DFT results

| Formula | Space group | Case | expt. | Functional | Remark | Theoretical band gap [eV] |
|---|---|---|---|---|---|---|
| Zr₂TiSe₃Te₃ | P3m1, no. 156 | at 4.5 GPa | - | HSE03 | - | 0.0 |
| cadmium nitride CdN₃ | P2₁/c, no. 14 | - | - | HSE03 | - | 2.1 |
| chromium vanadium phosphide CrV₃P₄ | Pm, no. 6 | - | - | r²SCAN+rVV10 | - | 0.0 |
| Sb2GaP2As | Immm | at 10 GPa | - | r2SCAN | - | 0.0 |
| Na4MgSi2Se6 | C2 | -3% uniaxial strain along [100] | unstrained Na4MgSi2Se6 (monoclinic, C2): band gap 2.85 eV | B1WC | - | 3.7 |
| Ti12FeCo3 | C2/m | -3% biaxial strain in the (001) plane | - | r2SCAN | - | 0.0 |
| Cu3Fe7Ni2Pd2 | P4mm | - | - | HSE06 | - | 0.0 |
| Cs2Se5 | C2/m | - | - | revTPSS | - | 1.0 |
| potassium zinc phosphide KZnP | P-6m2, no. 187 | - | - | HSE06 | - | 1.5 |
| LaYO3 | R-3 | - | - | SCAN+rVV10 | - | 4.4 |
| ordered KPt₂Se₀.₅S₂.₅ | Cm, no. 8 | on the lattice of Rb2Pt4SeS5 | - | GW (G₀W₀@HSE06) | - | 2.5 |
| Sr₂Ge₃O₈ | C2/m, no. 12 | - | - | B3LYP | - | 4.9 |
| ZrW₂MoSe₃S₅ | Pm, no. 6 | -0.5% uniaxial strain along [100] | - | GAM | - | 0.0 |
| iridium silicide Ir₃Si | I4/mcm, no. 140 | +4.5% biaxial strain in the (001) plane, other dimensions held | - | PBEsol | - | 0.0 |
| manganese germanide Mn₃Ge | Pm-3m, no. 221 | +3% shear strain between [001] and [110] | unstrained Mn3Ge (phase not stated): band gap 0 eV (a metal, no gap) | r2SCAN | - | 0.0 |
| Ga₃B₄As₄Sb₃ | R3m, no. 160 | - | - | HSE06 | - | 0.0 |
| Cd₆Si₂NF | Fm-3m, no. 225 | on the lattice of Ca6Si2NF | - | WC | - | 0.0 |
| ordered La₂Co₂Al₀.₅Ga₀.₅ | C2, no. 5 | on the lattice of La4Ru4AlGa | - | HSEsol | - | 0.0 |
| Zr₄N₂O₅ | I4cm, no. 108 | +1% biaxial strain in the (110) plane | - | DD-r²SCANH | - | 3.9 |
| neptunium gold germanide NpAu₂Ge₂ | I4/mmm, no. 139 | - | - | HSE06 | not the ground state | 0.0 |
| Pu₂Pt₂Ga intermetallic | P4/mbm, no. 127 | - | - | HSE06 | not the ground state | 0.0 |
| magnesium carbodiimide | R-3m, no. 166 | -3% uniaxial strain along [0001], other dimensions held | - | GW (G₀W₀@PBE) | - | 6.2 |
| potassium tin iodide K₂SnI₆ | P4/mnc, no. 128 | - | - | HSE03 | - | 1.2 |
| Cu6SnMoS8 | F-43m | at 4 GPa | - | HSE06 | - | 1.7 |